CsMo4O4(P3O10)(P2O7)2 (P-1) by r²SCAN+U -> hole effective mass at 10° from the c axis 13 m_e, hole mass mh at 14° off the b-axis 28 m_e
CsSiTe3 (Cc) by r²SCAN+rVV10 -> hole band mass in a direction inclined at 18° to [100] 1.1 m_e, hole effective mass at 18 degrees from the direction perpendicular to the ab plane 1.5 m_e, b-axis hole effective mass 2.4 m_e
C8H15ClFNO4 (P-1) by r²SCAN+rVV10 -> mh* at 10° from [110] 10 m_e, mh* at 24° from [1−11] 31 m_e, mh* at 18° from [1−1−1] 43 m_e
CuSe3O9 (Cc) by DFT-r2SCAN -> hole effective mass along the c axis 6.2 m_e, b-axis hole effective mass 24 m_e
Hg3O2(SO4) (P3_121) by r²SCAN+rVV10 -> m* of holes parallel to the (001) plane 1.7 m_e, hole effective mass along the c axis 6.3 m_e
Sr2GeSe2S2 (P2_1/m) by r²SCAN+rVV10 -> b-axis hole effective mass 0.33 m_e, hole effective mass at 5 degrees from the direction perpendicular to the ab plane 1.4 m_e, hole band mass in a direction inclined at 5° to [100] 1.6 m_e
LiAg2IBr6 (P1) by r²SCAN+rVV10 -> mh* at 4° from [1−11] 0.58 m_e, mh* at 6° from [110] 2.2 m_e, mh* at 13° from [1−1−1] 9.8 m_e
C3H16N2O8P2 (C2/c) by r²SCAN+rVV10 -> b-axis hole effective mass 22 m_e, hole band mass in a direction inclined at 10° to [100] 28 m_e
C10H6N2O4S2 (P2_1/c) by r²SCAN+rVV10 -> b-axis hole effective mass 4.2 m_e
HfSnCl6 (P-31c) by r²SCAN+rVV10 -> m* of holes parallel to the (001) plane 4.1 m_e, hole effective mass along the c axis 3.1 m_e
CaMnIn2Cl6 (R-3) by r²SCAN+U+rVV10 -> m* of holes parallel to the (001) plane 3.6 m_e, hole effective mass along the c axis 1.2 m_e
InS (Immm) by r²SCAN+rVV10 -> b-axis hole effective mass 0.19 m_e, a-axis hole effective mass 1.9 m_e, hole effective mass along the c axis 3.4 m_e
Ba3PbCl4F4 (P4mm) by DFT-r2SCAN -> m* of holes parallel to the (001) plane 2.6 m_e
CsBiCuF6 (P1) by DFT-r2SCAN -> mh* (15° from b*) 32 m_e
I2BrCl (Cmc21) by r²SCAN+rVV10 -> b-axis hole effective mass 1.5 m_e, a-axis hole effective mass 4.9 m_e, hole effective mass along the c axis 6.4 m_e
Ba2As3O6Br (P2_1/m) by DFT-r2SCAN -> hole effective mass at 16° from the c axis 1.2 m_e, effective mass of holes at 16° to the bc-plane normal 4.0 m_e, b-axis hole effective mass 11 m_e